We ran r²SCAN on Ca2Pt2Ge [Fdd2] and found that its shortest Pt–Ge bond length is 2.50 Å and its shortest Ca–Pt bond length is 3.03 Å.
When ZrMoSi [Pnma] is calculated with r²SCAN, the V_zz at the Zr nucleus is 2.72 ×10²¹ V/m², the EFG asymmetry parameter η at the Zr site is 0.17, the absolute value of the nuclear quadrupole coupling constant of zirconium is 11.6 MHz, the max. NQR freq. (Zr) is 3.45 MHz, the V_zz at the Mo nucleus is 6.43 ×10²¹ V/m² and the EFG asymmetry parameter η at the Mo site is 0.94.
We ran r2SCAN+U on ZnCoAl4O8 [F-43m] and found that its average Zn Bader charge is 1.33 e, its average Co Bader charge is 1.37 e, its average Al Bader charge is 2.58 e and its average O Bader charge is -1.63 e.
We ran r²SCAN on BaIr2GeP [I4mm] and found that its barium 5p occupation number per atom is 6.0, its barium 5p band centre (filled states only, Fermi level at zero) is -14.34 eV, its iridium 5d occupation number per atom is 8.0, its iridium 5d band centre (filled states only, Fermi level at zero) is -3.70 eV, its germanium 4s occupation number per atom is 1.6 and its germanium 4s band centre (filled states only, Fermi level at zero) is -9.19 eV.